Simulation summary

compound & symmetry & functional & result \\
\hline
Hf$_2$Pd$_3$ & Cmcm & r2SCAN & EFG tensor eigenvalue V$_{zz}$ for Hf 5.72 ×10²¹ V/m²; electric field gradient asymmetry η at the hafnium nucleus 0.15; magnitude of the Hf quadrupole coupling constant 466 MHz; highest Hf NQR frequency 99.6 MHz \\
C$_{12}$H$_{14}$N$_2$O$_6$S & C2/c & r2SCAN+rVV10 & b-axis hole mass m$_h$,b 2.6 m_e; c-axis hole effective mass 39 m_e \\
Mg6RhBi2 & Immm & r2SCAN+rVV10 & nearest-neighbour Mg–Rh distance 2.59 Å; nearest-neighbour Mg–Bi distance 3.00 Å \\
BaCuIn$_4$ & Cmcm & r2SCAN & nearest-neighbour Cu–In distance 2.65 Å; closest In–In contact distance 2.96 Å; nearest-neighbour Ba–In distance 3.43 Å \\